Calculated properties

Crystal	System	Theory	Remark	Result
gaseous ZrMeCl2	name: dichloro(methyl)zirconium	ωB97M-V//ωB97X-D3(BJ)	-	weight of Zr-centered 4d orbitals in the vertical-ionization hole orbital 69 %; weight of Zr-centered 5s orbitals in the vertical-ionization hole orbital 24 %; residual weight of the vertically ionized orbital after projecting out the occupied free-atom shells 4 %; r.m.s. radius of the orbital that loses an electron on vertical ionisation 1.6 Å
gaseous ZrCp(OH)2	name: (cyclopentadienyl)dihydroxozirconium	ωB97M-V//ωB97X-D3(BJ)	-	weight of Zr-centered 4d orbitals in the vertical-ionization hole orbital 72 %; weight of Zr-centered 5s orbitals in the vertical-ionization hole orbital 20 %; weight of C-centered 2p orbitals in the vertical-ionization hole orbital 4 %; r.m.s. radius of the orbital that loses an electron on vertical ionisation 1.6 Å
gaseous Zr(OH)2	name: dihydroxozirconium	ωB97M-V//ωB97X-D3(BJ)	a ground state's spin is unsure; not a one-electron transition, so may not be a spectrum's first strong band	weight of Zr-centered 4d orbitals in the vertical-ionization hole orbital 90 %; residual weight of the vertically ionized orbital after projecting out the occupied free-atom shells 7 %; r.m.s. radius of the orbital that loses an electron on vertical ionisation 1.4 Å
gaseous ZrCp(NH2)2	name: diamido(cyclopentadienyl)zirconium	ωB97M-V//ωB97X-D3(BJ)	-	weight of Zr-centered 4d orbitals in the vertical-ionization hole orbital 73 %; weight of Zr-centered 5s orbitals in the vertical-ionization hole orbital 18 %; weight of C-centered 2p orbitals in the vertical-ionization hole orbital 4 %; r.m.s. radius of the orbital that loses an electron on vertical ionisation 1.7 Å
gaseous ZrCl2Br	name: bromodichlorozirconium	ωB97M-V//ωB97X-D3(BJ)	-	weight of Zr-centered 4d orbitals in the vertical-ionization hole orbital 72 %; weight of Zr-centered 5s orbitals in the vertical-ionization hole orbital 22 %; residual weight of the vertically ionized orbital after projecting out the occupied free-atom shells 5 %; r.m.s. radius of the orbital that loses an electron on vertical ionisation 1.5 Å
gaseous ZrCl(NMe2)2	name: chlorobis(dimethylamido)zirconium	ωB97M-V//ωB97X-D3(BJ)	-	weight of Zr-centered 4d orbitals in the vertical-ionization hole orbital 68 %; weight of Zr-centered 5s orbitals in the vertical-ionization hole orbital 28 %; r.m.s. radius of the orbital that loses an electron on vertical ionisation 1.7 Å
gaseous ZrCl2(OH)	name: dichloro(hydroxo)zirconium	ωB97M-V//ωB97X-D3(BJ)	-	weight of Zr-centered 4d orbitals in the vertical-ionization hole orbital 69 %; weight of Zr-centered 5s orbitals in the vertical-ionization hole orbital 26 %; residual weight of the vertically ionized orbital after projecting out the occupied free-atom shells 5 %; r.m.s. radius of the orbital that loses an electron on vertical ionisation 1.5 Å
gaseous ZrCp	name: (cyclopentadienyl)zirconium	ωB97M-V//ωB97X-D3(BJ)	a ground state's spin is unsure	weight of Zr-centered 4d orbitals in the vertical-ionization hole orbital 88 %; weight of C-centered 2p orbitals in the vertical-ionization hole orbital 9 %; r.m.s. radius of the orbital that loses an electron on vertical ionisation 1.6 Å
gaseous Zr(NH2)2(NMe2)	name: diamido(dimethylamido)zirconium	ωB97M-V//ωB97X-D3(BJ)	-	weight of Zr-centered 4d orbitals in the vertical-ionization hole orbital 64 %; weight of Zr-centered 5s orbitals in the vertical-ionization hole orbital 32 %; r.m.s. radius of the orbital that loses an electron on vertical ionisation 1.7 Å
gaseous Zr(OtBu)3	name: tris(tert-butoxo)zirconium	ωB97M-V//ωB97X-D3(BJ)	-	weight of Zr-centered 4d orbitals in the vertical-ionization hole orbital 62 %; weight of Zr-centered 5s orbitals in the vertical-ionization hole orbital 34 %; r.m.s. radius of the orbital that loses an electron on vertical ionisation 1.7 Å
gaseous ZrF2(NH2)	name: amidodifluorozirconium	ωB97M-V//ωB97X-D3(BJ)	-	weight of Zr-centered 4d orbitals in the vertical-ionization hole orbital 62 %; weight of Zr-centered 5s orbitals in the vertical-ionization hole orbital 34 %; r.m.s. radius of the orbital that loses an electron on vertical ionisation 1.6 Å